Calculated properties

Within DFT-HSE06, tetragonal KBe4P3 (P4/mmm) is found to have a change in the lowest direct HSE06 energy gap per unit volumetric strain of 0.67 eV. Within r2SCAN+rVV10, RaSbO2I (Cmcm) is found to have an incompressibility of 40 GPa. orthorhombic BiTa2O6F (Imma) was studied in r2SCAN with spin-orbit coupling, where its valence-band-edge spin splitting calculated with r²SCAN equals 0.000 meV, its VBM k-linear spin-splitting strength (r2SCAN+SOC) equals 0.00 eV Å, its Rashba character of the spin texture around the valence band maximum in r²SCAN equals 0.00 %, its spin splitting at the bottom of the conduction band with the r2SCAN meta-GGA equals 0.000 meV and its linear-in-k spin-splitting parameter of the conduction band edge from r²SCAN equals 0.00 eV Å. Within r2SCAN+U, triclinic Ti2V2O7 (P-1) is found to have a net magnetic moment μ of 0.00 Bohr magnetons per atom.